Simulation summary

r2SCAN run on NaSrPO₄ (P3m1) finished: crystallographic density D_x = 3.80 g/cm^3, decomposition energy (negative if stable) = 10 meV/atom, atomization energy per atom = 5.37 eV atom⁻¹
r2SCAN run on LiMg2AlSe4 (Pc) finished: heat of formation = -1.36 eV atom⁻¹